formula  space group  method  result
Ba₈In₂Ni  No. 12  DFT (r2SCAN)  first-neighbor distance r(Ba–Ni) 3.05 Å; first-neighbor distance r(Ba–In) 3.56 Å
Ca₂MnO₆Sb  No. 2  r2SCAN+U  electron density-of-states effective mass 2.0 m0; N_C (300 K) 7.2e+19 cm⁻³; spacing of the two lowest conduction bands in the spin channel of the CBM 0.78 eV; hole mass 7.5 m0; m_h* (DOS) 9.8 m0; effective density of states in the valence band at room temperature 7.7e+20 cm⁻³